DFT results

HNO₃ (space group Cmc2₁, #36) by BSE on r2SCAN -> linear dichroism of the N K edge 21.677 Mb, depth of the N K edge's first peak under the conduction band by the Bethe-Salpeter equation 7.2 eV
(HF)₃(NF₃) (space group P2₁, #4) by BSE on r2SCAN -> linear dichroism of the N K edge 12.458 Mb, depth of the N K edge's first peak under the conduction band by the Bethe-Salpeter equation 9.5 eV
NH₄OF₅ (space group C2, #5) by BSE on r2SCAN -> linear dichroism of the N K edge 26.279 Mb, depth of the N K edge's first peak under the conduction band by the Bethe-Salpeter equation 8.5 eV